DFT results

| Compound | Case | Method | Remark | Size of the vacuum-level shift from one face to the other [eV] | Ionisation potential shift relative to the clean slab (measured from the bulk valence band maximum, averaged over the two faces) [eV] |
|---|---|---|---|---|---|
| unsupported (100) nanosheet comprising 6 cationic layers of antipolar Pbca-HfO2 | indexed on a 10.0 × 5.2 × 5.0 Å cell, with 1 NH3 taken up on each face per 26 Å² cell | r2SCAN+rVV10 | not checked against measurements; sensitive to the arrangement of H | 0.01 | -2.15 |
| free-standing (001) slab of nonpolar orthorhombic (Pbcn) Hf0.5Zr0.5O2 with 6 cation layers | indexed on a 5.0 × 5.7 × 5.2 Å cell, Hf and Zr in alternate planes, with 2 H2O taken up on each face per 28 Å² cell | HSE06 on r2SCAN+rVV10 geometries | not checked against measurements; sensitive to the arrangement of H | 0.01 | -0.44 |